tetragonal BaCo₂As₂ [I4/mmm, No. 139] by r2SCAN → density of states within about 0.2 eV of the Fermi level 0.733 states/eV per atom, spin polarisation near the Fermi level 33.01 %, largest spin moment on one atom 0.447 μB
NiAs-type CrSb by AM05 → density of states within about 0.2 eV of the Fermi level 0.579 states/eV per atom, mean Fermi velocity 4.575 10⁵ m/s, spin polarisation near the Fermi level 28.51 %, largest spin moment on one atom 2.779 μB; vs expt.: ordered moment = 2.7 μB (hexagonal, for Cr, neutron diffraction)
TiSi₂, (100) slab, thickness ~7 Å, Ta replacing the outermost Ti atoms by PBE → density of states within about 0.2 eV of the Fermi level 0.616 states/eV per atom
orthorhombic WMoGe₂Si₂ [Cmmm, No. 65] by PBE → density of states within about 0.2 eV of the Fermi level 0.162 states/eV per atom, shear modulus (Hill average) 160.5 GPa, Young's modulus (Hill average) 375.0 GPa, Poisson's ratio (Hill average) 0.168, longitudinal speed of sound in a polycrystal 6.622 km/s, transverse speed of sound in a polycrystal 4.183 km/s
hexagonal HfZr₃ [P6̄m2, No. 187], (112̄0) surface plane, slab thickness = 6.4 Å by PBE → density of states within about 0.2 eV of the Fermi level 1.406 states/eV per atom
orthorhombic WMo [Cmme, No. 67] by r2SCAN → density of states within about 0.2 eV of the Fermi level 0.488 states/eV per atom, mean Fermi velocity 7.902 10⁵ m/s
TaW, (100) film, about 11 Å thick, with Ru for the outermost W by rev-vdW-DF2 → density of states within about 0.2 eV of the Fermi level 0.860 states/eV per atom
cubic Li₃In [Fm3̄m, No. 225] by r2SCAN → density of states within about 0.2 eV of the Fermi level 0.380 states/eV per atom, mean Fermi velocity 8.923 10⁵ m/s